Simulation summary

With DFT (r2SCAN), we obtain for GaInS3 (P6_1) a V/N of 24 Å³/atom. Calculations on Pt8Re (I4/mmm) with DFT (r2SCAN) yield a calculated band gap of 0.0 eV. Calculations on a (01-11)-oriented surface of Al2ThGe2 (P-3m1) (slab: large) with DFT (r2SCAN) yield an adsorption energy E_ads of H at the r2SCAN level of -0.25 eV, an adsorption energy E_ads of N at the r2SCAN level of -0.76 eV and an E_ads(H) − E_ads(N) (r2SCAN) of 0.51 eV. With DFT (r2SCAN), we obtain for Sc4As3Se (Cmmm) a net magnetic moment μ of 0.0 μ_B/atom. With DD-r2SCANH with spin-orbit coupling, we obtain for zinc silicon nitride (Pmc2_1) a smallest vertical gap relative to the band gap Eg, both from DD-r2SCANH of 0.02 eV. Calculations on Mn5SiB2 (I4/mcm) with DFT (r2SCAN) yield a density of 6.65 g cm⁻³, a cohesive energy of 4.50 eV/atom and a density of states at the Fermi level of 0.52 per eV per atom. With DFT (r2SCAN), we obtain for the (110) surface of CdIn2GeN4 (Pmn21) an ionization potential of 5.2 eV. Calculations on Fe2Mn2GeAs (Pmma) with DFT (r2SCAN) yield a V/N of 14 Å³/atom.